First-principles data

At the r2SCAN meta-GGA level, Ca$_{2}$Bi$_{2}$O$_{7}$ (Imma) shows a ΔE$_{f}$ of -1.9 eV/atom. At the r2SCAN+rVV10 level, NF$_{3}$ (1 0 1) (P$\bar{1}$) shows a surface formation energy of 0.1 J/m². According to r2SCANh, TiGeWO$_{6}$ (P1) has a V/N of 12 Å³/atom. According to r2SCAN, from the optical spectrum, Ca$_{6}$Ta$_{7}$N$_{14}$ (P$\bar{1}$) has a conduction-electron plasma energy of 2.94 eV.